Relaxed structures from a DFT study of these cases:
- C on O's site with added H near the interface of amorphous HfO2 on amorphous InGa3Zn2O8
- C on O's site near the interface of amorphous HfO2 on amorphous InGa3Zn2O8

They can include metastable forms and reference structures, such as a clean host or a free molecule. Learned potentials proposed many of the starting structures, and made any amorphous part.

A periodic cell (CGa30Hf40In10O159Zn20, charge -1, net moment 1 μB), relaxed in r2SCAN:
260
Lattice="11 0 0 0 11 0 0 0 25.96" pbc="T T T"
O 6.348 8.382 -0.001
Ga 0.908 4.84 0.192
O 0.671 1.322 0.356
Ga 1.85 9.344 0.552
O 4.316 10.983 0.648
O 4.552 5.743 0.727
O 0.603 8.014 0.791
O 10.309 5.82 0.934
O 3.494 8.459 0.907
Zn 4.798 1.881 0.998
In 9.761 2.449 1.087
O 7.722 9.969 1.321
Zn 7.312 0.859 1.725
O 1.866 5.501 1.676
O 7.199 5.862 1.717
Zn 7.106 7.973 1.8
In 9.806 9.824 1.832
O 1.047 10.353 1.919
Ga 1.415 1.287 2.127
O 6.259 2.606 2.13
Zn 5.76 4.56 2.14
Ga 4.531 9.774 2.097
O 3.173 2.017 2.164
Ga 0.53 6.76 2.263
O 9.066 7.778 2.322
O 0.601 3.031 2.36
O 9.361 0.872 2.464
O 8.903 3.721 2.544
In 3.493 6.77 2.465
Ga 8.903 5.605 2.553
Zn 2.656 3.829 2.692
O 5.258 8.078 2.863
O 5.78 0.053 2.979
O 1.718 7.859 3.141
O 4.252 4.902 3.362
O 10.599 5.788 3.545
O 3.345 10.166 3.456
Zn 4.057 0.997 3.716
Zn 7.601 2.829 3.656
Ga 1.506 9.664 3.73
Ga 0.173 4.06 3.879
O 1.172 0.755 4.049
O 10.311 9.654 3.968
O 8.175 6.058 4.299
In 10.079 0.795 4.524
O 1.905 4.282 4.526
In 9.077 7.954 4.489
Ga 6.756 10.666 4.479
Ga 5.48 7.882 4.729
O 7.124 8.899 4.668
O 3.481 6.912 4.845
O 7.999 1.029 4.907
O 10.238 2.958 5.009
O 6.554 3.615 5.013
Ga 3.46 5.068 5.144
O 3.652 2.006 5.232
Ga 7.227 5.186 5.586
O 1.622 9.318 5.578
O 5.89 6.427 5.734
O 5.846 0.272 5.948
In 1.885 1.274 6.016
Zn 5.043 2.933 6.127
Ga 2.779 8.039 6.109
O 4.587 8.704 6.317
O 9.777 7.901 6.421
O 10.816 0.336 6.557
Zn 0.023 9.328 6.696
Ga 7.417 1.182 6.784
Ga 10.391 3.428 6.792
O 4.016 4.542 6.817
O 10.571 5.196 7.13
Ga 4.739 10.397 7.093
O 1.021 2.686 7.293
O 7.969 5.149 7.29
O 3.025 0.024 7.358
O 9.042 2.326 7.507
O 6.25 2.399 7.52
Zn 5.672 7.213 7.451
Ga 9.108 6.626 7.585
O 2.076 7.427 7.688
O 8.29 10.744 7.664
O 7.437 7.686 8.101
Ga 9.846 0.676 8.179
Zn 0.948 5.877 8.174
O 0.44 9.759 8.628
O 5.744 10.414 8.604
Ga 4.165 4.645 8.733
In 7.662 3.592 8.822
Ga 7.431 9.429 8.775
O 4.535 6.691 8.912
Ga 2.203 10.33 8.863
Zn 1.732 2.623 8.999
O 10.276 6.883 9.121
Zn 5.4 1.612 9.189
O 3.715 2.858 9.153
Ga 2.844 7.405 9.449
O 5.915 4.604 9.479
O 2.373 5.451 9.546
O 3.455 9.194 9.584
O 7.247 1.768 9.758
O 1.944 0.753 9.944
O 9.914 0.962 10.007
Ga 10.732 8.65 9.963
O 8.939 9.21 9.985
O 9.229 4.059 10.184
In 6.211 6.557 10.285
O 6.383 8.826 10.434
Ga 9.665 5.834 10.585
O 1.359 7.823 10.621
Ga 4.875 9.941 10.634
O 4.811 0.763 10.829
O 1.184 3.112 10.762
Ga 8.25 0.996 10.985
Zn 0.491 0.383 11.094
In 3.22 1.997 11.255
Ga 1.855 4.812 11.326
C 8.074 6.539 11.374
Ga 7.952 8.674 11.539
O 0.072 5.354 11.663
O 3.491 4.01 11.795
O 10.992 9.549 11.809
In 10.219 3.12 11.919
O 4.923 6.636 11.986
O 7.931 10.55 12.122
O 4.551 9.479 12.399
O 8.197 2.047 12.532
Ga 1.079 8.068 12.511
Ga 4.731 4.975 12.645
O 10.806 1.215 12.695
Zn 7.813 5.077 12.669
O 2.572 0.971 12.949
O 2.085 6.34 12.873
Zn 9.798 10.521 13.045
O 6.266 4.089 13.145
Zn 5.642 8.093 13.154
O 1.01 3.627 13.342
O 7.58 8.133 13.299
O 10.583 7.39 13.459
O 9.392 4.411 13.633
Zn 3.344 10.29 13.553
Hf 0.255 5.475 13.833
Hf 7.236 0.982 14.016
O 2.049 8.672 14.064
Hf 1.247 1.833 14.206
O 4.271 5.169 14.505
Zn 8.99 7.528 14.515
Hf 3.158 6.912 14.674
O 8.745 10.765 14.657
O 5.414 1.919 14.789
O 4.934 7.895 14.959
Hf 5.709 3.917 15.157
O 0.471 0.065 15.273
O 10.538 2.448 15.277
O 1.671 5.666 15.332
O 6.113 10.523 15.26
O 8.008 2.183 15.409
O 3.182 10.601 15.479
O 2.498 2.518 15.617
O 10.152 5.798 15.644
O 7.285 5.038 15.654
Hf 9.182 3.982 15.777
Hf 9.687 0.843 16.064
O 8.042 7.896 16.121
Hf 1.502 9.528 16.133
Hf 4.702 0.639 16.262
Hf 6.199 8.766 16.371
O 2.661 7.677 16.576
O 10.977 8.086 16.695
Hf 0.739 6.202 17.045
O 0.135 3.982 17.118
O 5.389 3.957 17.144
Hf 1.982 3.073 17.394
O 10.061 10.366 17.494
O 5.52 7.192 17.584
O 4.839 9.784 17.618
O 6.094 1.17 17.678
O 8.532 4.278 17.685
Hf 6.888 5.583 17.794
Hf 9.149 8.478 17.774
O 3.6 1.809 17.927
O 9.505 1.835 17.886
O 2.17 10.033 17.904
O 2.328 4.975 18.018
O 7.443 9.612 17.964
Hf 3.68 8.108 18.377
O 1.072 1.646 18.54
O 8.269 6.816 18.683
Hf 5.371 2.794 18.844
Hf 10.103 3.623 18.884
O 10.809 5.755 18.885
O 1.702 7.553 19.022
Hf 10.226 0.434 19.199
Hf 2.77 0.425 19.34
Hf 6.587 10.983 19.3
O 6.183 4.724 19.467
O 10.17 8.412 19.566
O 3.894 6.492 19.693
O 7.037 2.079 19.844
Hf 1.843 5.664 19.926
O 4.744 0.914 20.018
O 3.43 9.434 20.05
O 8.509 10.802 20.13
O 0.877 3.855 20.211
O 0.872 10.746 20.208
O 8.925 4.507 20.262
O 4.245 3.431 20.434
Hf 9.506 6.479 20.432
O 9.966 2.076 20.454
Hf 0.973 8.754 20.549
O 6.253 9.762 20.969
O 2.441 1.582 21.104
Hf 4.794 5.327 21.168
Hf 7.669 3.289 21.314
O 0.446 6.758 21.285
O 8.126 7.681 21.326
Hf 0.646 2.305 21.515
O 2.714 5.577 21.75
Hf 8.213 9.623 21.827
Hf 4.456 9.036 21.855
Hf 4.27 2.003 22.012
O 6.677 4.906 22.012
O 5.368 7.18 22.02
O 10.357 9.451 21.962
O 2.358 8.419 22.114
O 6.277 2.139 22.509
O 9.177 5.691 22.456
O 4.278 10.95 22.517
O 4.29 3.968 22.906
O 8.743 2.818 22.956
Hf 7.298 6.676 22.953
O 0.516 3.49 23.101
Hf 1.693 6.753 23.082
O 0.5 0.935 23.21
O 7.293 8.703 23.504
O 8.758 10.758 23.504
Hf 10.752 10.153 23.773
Hf 9.69 4.391 23.89
O 3.21 1.701 24.009
O 0.39 8.192 23.967
O 4.333 8.911 24.01
Hf 7.141 2.194 24.415
O 3.161 6.359 24.401
O 0.364 5.78 24.504
O 5.85 5.958 24.471
Hf 3.965 10.845 24.552
O 6.113 0.297 24.674
Hf 1.312 2.185 24.656
O 8.54 6.522 24.725
Hf 4.194 4.481 24.793
O 1.95 10.27 24.938
O 8.076 3.909 25.093
Hf 7.554 9.968 25.157
O 5.459 2.988 25.398
Hf 10.242 7.346 25.395
Hf 4.69 7.449 25.371
O 10.72 3.486 25.515
O 2.375 3.822 25.463
O 9.663 9.405 25.524
Zn 7.242 5.47 25.826
O 8.248 1.254 25.874

A periodic cell (CGa30Hf40In10O159Zn20, charge +4), relaxed in r2SCAN:
260
Lattice="11 0 0 0 11 0 0 0 25.96" pbc="T T T"
O 6.385 8.409 0.003
Ga 0.903 4.935 0.198
O 0.642 1.412 0.431
Ga 1.887 9.398 0.57
O 4.434 10.95 0.646
O 4.599 5.756 0.749
Zn 4.917 1.85 0.945
O 0.576 8.128 0.868
O 3.51 8.472 0.919
In 9.736 2.454 1.034
O 10.336 5.894 0.965
O 7.78 9.97 1.351
O 1.902 5.64 1.644
O 7.271 5.874 1.728
Zn 7.374 0.853 1.771
Zn 7.183 7.986 1.784
In 9.863 9.829 1.86
O 3.255 1.971 2.046
Zn 5.811 4.561 2.036
O 1.11 10.409 1.956
Ga 1.471 1.336 2.142
Ga 4.606 9.785 2.108
O 6.306 2.624 2.173
Zn 2.758 3.857 2.177
Ga 0.574 6.858 2.311
In 3.562 6.805 2.432
O 9.13 7.801 2.371
O 9.436 0.89 2.472
O 0.878 3.163 2.498
O 9.004 3.728 2.523
Ga 9.004 5.61 2.531
O 5.365 8.109 2.822
O 5.862 0.076 2.994
O 4.196 4.732 3.237
O 1.794 7.897 3.247
O 3.439 10.221 3.483
Zn 4.172 1.087 3.621
Zn 7.66 2.929 3.626
O 10.695 5.824 3.578
Ga 1.598 9.739 3.728
Ga 0.37 4.152 3.978
O 10.359 9.659 4.049
O 1.231 0.797 4.065
O 8.283 6.033 4.302
In 10.139 0.8 4.505
In 9.127 7.943 4.528
Ga 6.807 10.647 4.485
O 3.759 6.83 4.667
Ga 5.59 7.84 4.674
O 7.194 8.899 4.74
O 8.073 0.985 4.937
O 10.336 2.979 5.001
Ga 3.629 4.93 5.005
O 3.736 2.221 5.066
O 1.81 4.608 5.127
O 6.818 3.558 5.203
Ga 7.382 5.225 5.636
O 1.725 9.362 5.581
O 6.076 6.477 5.788
Ga 2.839 7.964 5.782
In 2.021 1.426 5.907
O 5.86 0.286 5.952
Zn 5.18 2.879 6.103
O 4.611 8.684 6.24
O 9.759 7.852 6.539
O 10.9 0.277 6.589
Zn 0.088 9.239 6.602
Ga 7.434 1.214 6.705
O 4.168 4.494 6.744
Ga 10.408 3.375 6.777
Ga 4.696 10.365 7.009
Zn 1.653 5.137 7.059
O 1.101 2.723 7.248
O 2.108 7.094 7.217
O 3.06 0.175 7.269
O 10.734 5.056 7.381
O 8.09 5.284 7.386
Zn 5.759 7.344 7.417
O 6.282 2.322 7.614
O 9.052 2.347 7.551
Ga 9.541 6.439 7.672
O 8.255 10.801 7.711
Ga 9.896 0.661 8.064
O 7.242 7.806 8.638
O 0.487 9.422 8.626
O 5.603 10.321 8.633
Ga 2.091 10.393 8.625
In 7.637 3.669 8.701
Ga 4.262 4.499 8.658
O 4.612 6.629 8.794
Ga 7.32 9.627 8.81
Ga 2.886 7.178 8.888
Zn 1.68 2.57 9.009
O 2.45 5.093 8.989
O 3.771 2.717 9.137
Zn 5.406 1.472 9.236
O 3.256 9.068 9.155
O 5.953 4.614 9.515
O 10.015 6.906 9.487
O 1.842 0.706 9.867
O 10.076 0.905 9.864
Ga 0.327 8.139 9.956
O 7.13 2.103 10.073
In 6.253 6.606 10.172
Ga 4.416 9.768 10.421
O 1.854 7.122 10.452
O 7.985 10.199 10.484
O 8.629 4.372 10.57
O 4.568 0.539 10.733
Ga 8.418 0.98 10.682
O 0.957 3.268 10.683
Ga 1.806 5.013 10.795
Ga 9.645 5.793 10.97
O 5.8 8.614 10.989
Zn 0.494 10.983 11.019
In 3.196 2.082 11.163
O 3.357 4.187 11.553
O 0.439 9.04 11.597
Zn 7.361 3.351 11.723
O 8.354 7.055 11.744
O 0.249 5.635 11.813
Ga 7.105 9.514 11.956
O 5.521 6.213 12.056
O 3.504 9.094 12.109
In 10.483 2.729 12.229
O 8.531 1.783 12.333
Ga 1.917 8.121 12.431
C 8.439 8.094 12.497
O 0.055 0.698 12.738
Ga 4.686 4.722 12.663
Zn 4.991 7.882 12.792
O 6.075 10.714 12.843
O 2.858 1.126 12.908
O 6.002 3.413 13.011
O 2.419 6.356 13.05
Zn 3.983 10.597 13.332
O 9.337 8.194 13.385
O 1.262 3.272 13.5
O 9.801 4.238 13.558
Zn 10.078 10.209 13.624
Hf 0.708 5.13 13.819
Hf 6.769 0.898 14.316
Hf 1.479 1.356 14.338
O 1.837 8.335 14.353
O 4.513 5.103 14.511
O 8.483 10.817 14.649
O 4.978 7.979 14.724
Hf 3.293 6.787 14.918
Zn 8.713 6.725 14.959
O 5.191 1.957 15.137
O 7.592 5.118 15.11
O 2.992 10.665 15.058
Hf 6.004 3.859 15.17
O 0.232 10.727 15.202
O 10.608 2.199 15.253
O 7.89 2.386 15.346
O 10.409 5.865 15.358
O 1.899 5.395 15.491
O 5.83 10.593 15.496
Hf 9.325 3.915 15.621
O 2.527 2.131 15.836
Hf 9.508 0.825 16.09
O 7.994 7.969 16.145
Hf 1.533 9.438 16.1
Hf 6.135 8.808 16.44
Hf 4.215 0.639 16.514
O 2.666 7.653 16.712
O 10.968 8.118 16.781
O 0.068 4.053 16.991
O 5.683 4.051 17.127
Hf 0.756 6.226 17.055
Hf 1.877 3.129 17.411
O 8.558 4.505 17.453
O 5.473 7.142 17.504
O 9.979 10.465 17.547
O 4.712 9.684 17.649
O 2.339 10.609 17.58
O 5.844 1.157 17.739
O 9.367 1.947 17.822
Hf 9.127 8.569 17.831
O 7.36 9.688 17.95
Hf 6.891 5.654 17.985
O 3.509 2.049 18.137
O 2.263 4.994 18.109
Hf 3.691 8.052 18.51
O 0.883 1.909 18.634
Hf 10.029 3.738 18.827
O 10.765 5.831 18.816
O 8.217 6.962 18.755
Hf 5.336 2.88 18.871
O 1.693 7.637 19.061
Hf 10.139 0.592 19.219
Hf 6.525 0.062 19.35
Hf 2.712 0.541 19.452
O 6.099 4.83 19.546
O 10.151 8.455 19.593
O 6.994 2.146 19.826
O 3.892 6.514 19.774
Hf 1.797 5.732 20.001
O 3.317 9.526 20.032
O 4.684 0.964 20.107
O 8.761 4.616 20.093
O 0.816 10.79 20.076
O 8.468 10.867 20.14
O 0.698 4.024 20.305
Hf 9.498 6.532 20.448
O 9.827 2.224 20.478
O 4.25 3.479 20.497
Hf 0.935 8.827 20.608
O 6.218 9.797 20.981
O 2.346 1.711 21.161
Hf 7.719 3.313 21.335
Hf 4.784 5.344 21.286
O 0.432 6.828 21.307
O 8.149 7.728 21.366
Hf 0.549 2.448 21.573
O 2.684 5.611 21.801
Hf 4.422 9.083 21.888
Hf 8.191 9.676 21.854
O 10.363 9.536 21.975
Hf 4.257 2.055 22.051
O 6.693 4.923 22.051
O 5.368 7.227 22.064
O 2.361 8.466 22.13
O 9.182 5.644 22.387
O 6.288 2.193 22.497
O 4.22 10.995 22.531
O 8.778 2.86 22.991
O 4.289 4.02 22.954
Hf 7.308 6.704 22.957
Hf 1.706 6.809 23.133
O 0.561 3.581 23.178
O 0.469 1.026 23.257
O 7.322 8.735 23.531
O 8.744 10.825 23.51
Hf 10.736 10.23 23.795
Hf 9.687 4.47 23.937
O 0.415 8.272 24.007
O 4.338 8.959 24.02
O 3.233 1.775 24.066
Hf 7.173 2.215 24.405
O 3.176 6.388 24.438
O 0.377 5.859 24.532
O 5.877 5.989 24.498
O 6.125 0.349 24.643
Hf 3.981 10.902 24.572
Hf 1.329 2.236 24.702
O 8.614 6.489 24.683
Hf 4.216 4.513 24.844
O 1.966 10.375 24.989
O 8.118 3.905 25.156
Hf 7.56 10.016 25.181
O 5.51 3.034 25.418
Hf 10.252 7.424 25.42
Hf 4.725 7.501 25.361
O 9.659 9.454 25.52
O 10.75 3.557 25.55
O 2.413 3.857 25.617
Zn 7.283 5.498 25.827
O 8.243 1.248 25.893

A periodic cell (CGa30Hf40In10O159Zn20, charge +4), relaxed in r2SCAN:
260
Lattice="11 0 0 0 11 0 0 0 25.96" pbc="T T T"
O 6.404 8.357 -0.003
Ga 0.927 4.885 0.204
O 0.652 1.38 0.401
Ga 1.905 9.344 0.534
O 4.448 10.922 0.639
O 4.614 5.707 0.746
O 0.637 8.039 0.812
Zn 4.931 1.82 0.939
O 3.534 8.432 0.898
In 9.719 2.446 0.989
O 10.353 5.834 0.956
O 7.778 9.934 1.344
O 1.923 5.602 1.648
O 7.281 5.841 1.716
Zn 7.376 0.82 1.766
Zn 7.205 7.944 1.77
In 9.868 9.819 1.819
O 1.104 10.366 1.896
O 3.263 1.948 2.024
Zn 5.819 4.535 2.038
Ga 1.474 1.316 2.101
Ga 4.627 9.751 2.085
O 6.316 2.6 2.17
Zn 2.783 3.83 2.195
Ga 0.579 6.821 2.291
O 9.168 7.774 2.317
O 9.43 0.878 2.433
In 3.569 6.79 2.419
O 0.892 3.155 2.475
O 9.014 3.696 2.508
Ga 9.016 5.574 2.508
O 5.388 8.087 2.8
O 5.864 0.053 2.989
O 4.205 4.729 3.249
O 1.785 7.868 3.233
O 3.432 10.177 3.434
Zn 4.155 1.036 3.595
Zn 7.676 2.901 3.622
O 10.692 5.805 3.569
Ga 1.578 9.715 3.668
O 1.22 0.779 3.991
Ga 0.38 4.137 3.958
O 10.373 9.645 3.993
O 8.269 6.034 4.258
In 10.134 0.798 4.449
In 9.148 7.93 4.476
Ga 6.818 10.653 4.482
O 3.776 6.867 4.654
Ga 5.613 7.862 4.653
O 7.224 8.907 4.71
O 8.077 1.001 4.915
O 10.334 2.98 4.975
Ga 3.623 4.976 5
O 3.712 2.131 5.061
O 1.804 4.643 5.124
O 6.829 3.554 5.192
O 1.753 9.428 5.531
Ga 7.36 5.24 5.593
O 6.093 6.521 5.785
Ga 2.879 8.039 5.751
In 1.992 1.316 5.868
O 5.887 0.297 5.954
Zn 5.176 2.828 6.036
O 4.641 8.739 6.221
O 10.87 0.252 6.486
O 9.798 7.835 6.472
Zn 0.124 9.219 6.554
Ga 7.456 1.244 6.699
O 4.243 4.479 6.664
Ga 10.41 3.367 6.755
Zn 1.588 5.259 7.002
Ga 4.718 10.407 7.028
O 1.059 2.623 7.201
O 2.113 7.19 7.181
O 3.064 0.171 7.297
O 8.068 5.339 7.346
O 10.706 5.046 7.398
Zn 5.804 7.406 7.409
O 9.033 2.361 7.529
O 6.264 2.317 7.601
Ga 9.536 6.468 7.651
O 8.256 10.824 7.724
Ga 9.93 0.652 7.988
Ga 4.193 4.436 8.548
O 0.499 9.484 8.549
In 7.536 3.761 8.618
O 7.262 7.861 8.675
Ga 2.11 10.408 8.673
O 5.602 10.389 8.67
O 2.459 5.107 8.839
O 4.65 6.738 8.771
Zn 1.737 2.455 8.911
Ga 2.918 7.204 8.852
Ga 7.318 9.677 8.852
O 3.752 2.67 9.101
O 3.248 9.089 9.243
Zn 5.42 1.516 9.275
O 5.804 4.582 9.412
O 9.987 7.057 9.412
O 10.15 0.945 9.771
O 1.883 0.683 9.945
Ga 0.368 8.206 9.879
O 7.171 2.267 10.072
In 6.28 6.525 10.126
O 1.779 7.053 10.325
Ga 8.503 1.14 10.54
O 8.134 5.032 10.546
Ga 4.41 9.841 10.474
O 8.017 10.349 10.507
O 1.121 3.244 10.566
Ga 1.761 5.081 10.653
O 4.609 0.615 10.829
Ga 9.504 6.161 10.998
O 5.834 8.723 11.028
Zn 0.462 0.068 11.104
In 3.183 2.181 11.17
O 3.3 4.33 11.482
O 0.492 9.117 11.502
O 0.079 5.356 11.639
Zn 7.337 3.559 11.733
Ga 7.101 9.688 11.933
O 5.522 6.337 12.019
O 8.738 2.099 12.109
In 10.667 3.123 12.079
O 3.494 9.197 12.175
C 9.135 7.51 12.492
Ga 1.84 8.332 12.546
Ga 4.596 4.886 12.599
O 0.097 1.047 12.706
O 8.224 8.388 12.71
Zn 5.056 7.995 12.816
O 5.909 3.611 12.944
O 2.8 1.338 12.973
O 2.162 6.548 13.037
O 6.152 10.803 12.985
Zn 3.797 10.725 13.365
O 9.88 7.21 13.48
Zn 9.395 1 13.599
O 9.595 4.333 13.59
O 1.107 3.506 13.673
Hf 0.475 5.383 13.845
Hf 1.38 1.492 14.4
O 4.361 5.238 14.431
O 1.871 8.542 14.441
Hf 6.518 0.832 14.636
O 5.016 8.033 14.731
O 8.344 10.943 14.799
Hf 3.229 6.942 14.922
Zn 8.617 6.67 14.993
O 4.926 2.032 15.082
O 7.519 2.602 15.076
Hf 5.835 3.924 15.101
O 2.826 10.895 15.079
O 10.174 2.054 15.201
O 0.272 10.867 15.316
O 1.754 5.638 15.434
O 7.372 5.239 15.458
Hf 9.168 3.807 15.591
O 10.226 5.681 15.587
O 5.474 10.535 15.694
O 2.314 2.252 16.026
O 8.006 8.006 16.122
Hf 1.493 9.521 16.213
Hf 9.565 0.427 16.364
Hf 3.989 0.889 16.525
Hf 6.184 8.763 16.454
O 2.841 7.849 16.725
O 10.992 7.987 16.738
O 0.036 3.829 17.065
O 5.558 3.974 17.092
Hf 0.645 6.078 17.082
O 5.474 7.044 17.351
O 8.475 4.198 17.526
O 7.88 10.063 17.55
O 2.704 10.506 17.636
O 5.777 1.134 17.678
O 10.549 10.246 17.694
Hf 1.814 3.092 17.751
Hf 6.884 5.564 17.8
Hf 9.254 8.483 17.8
O 9.419 1.652 17.942
O 2.252 5.049 18.038
O 3.507 2.055 18.256
O 5.372 9.404 18.261
Hf 3.814 7.997 18.545
O 8.252 6.881 18.62
O 0.959 1.586 18.759
Hf 9.922 3.558 18.835
Hf 5.407 2.846 18.867
O 10.73 5.709 18.868
O 1.734 7.6 19.084
Hf 6.509 10.934 19.253
Hf 10.237 0.373 19.395
Hf 2.792 0.435 19.549
O 6.144 4.804 19.457
O 10.173 8.368 19.616
O 3.917 6.416 19.727
O 7.059 2.087 19.79
O 0.896 3.819 20.047
Hf 1.82 5.688 19.974
O 4.762 0.889 20.113
O 3.369 9.429 20.096
O 8.452 10.718 20.115
O 8.814 4.516 20.169
O 0.943 10.672 20.279
Hf 9.485 6.464 20.44
O 9.892 2.102 20.529
O 4.34 3.412 20.511
Hf 0.99 8.703 20.655
O 6.24 9.771 21.029
O 2.441 1.668 21.208
Hf 7.721 3.215 21.349
Hf 4.825 5.285 21.251
O 0.442 6.704 21.306
O 8.104 7.658 21.316
Hf 0.641 2.401 21.541
O 2.712 5.53 21.768
Hf 4.471 9.031 21.903
Hf 8.172 9.605 21.855
O 6.718 4.852 22.024
O 10.343 9.473 21.963
Hf 4.318 2.006 22.073
O 5.385 7.16 22.055
O 2.391 8.359 22.164
O 9.201 5.636 22.4
O 6.333 2.109 22.512
O 4.227 10.947 22.539
O 4.33 3.97 22.949
Hf 7.329 6.639 22.949
O 8.786 2.828 23.017
O 0.588 3.566 23.111
Hf 1.724 6.706 23.132
O 0.49 0.988 23.227
O 7.358 8.649 23.546
O 8.75 10.774 23.507
Hf 10.742 10.182 23.767
Hf 9.701 4.435 23.94
O 0.408 8.208 23.969
O 4.371 8.909 24.029
O 3.267 1.74 24.084
Hf 7.205 2.158 24.42
O 3.206 6.324 24.426
O 0.396 5.805 24.537
O 5.905 5.925 24.491
O 6.143 0.295 24.642
Hf 3.993 10.851 24.571
Hf 1.349 2.194 24.679
O 8.635 6.402 24.69
Hf 4.238 4.456 24.837
O 1.978 10.325 24.957
O 8.175 3.826 25.217
Hf 7.574 9.965 25.177
O 5.546 2.989 25.415
Hf 4.753 7.442 25.354
Hf 10.267 7.379 25.407
O 10.786 3.508 25.513
O 9.685 9.413 25.517
O 2.427 3.816 25.597
Zn 7.299 5.426 25.825
O 8.263 1.178 25.886
